First-principles data

At the r2SCAN+rVV10 level, a C atom (bonded to O and 2 C; one of 2 alike) of intact adsorbed acetylacetone (enol) on a-HfO2 (6.7 OH/nm²) (surface coverage 0.84 nm⁻²) (remark: one small patch, and a learned potential made the glass) shows a d_C-O of 1.27 Å, a d_min(C–C) of 1.42 Å, a longest C–C bond length of 1.49 Å and a vertical position with respect to the top non-H surface atom prior to adsorption of -0.7 Å.